crystal, space group, theory, calculated bandgap energy [eV]
FeCoSn, P3m1, SOGGA11, 0.00